Q: What does r²SCAN+rVV10 give for Sr3Ru(CN)4 (space group R3m)?
A: The mass per unit volume is 3.62 g/cm^3 and the E_coh is 5.81 eV atom⁻¹.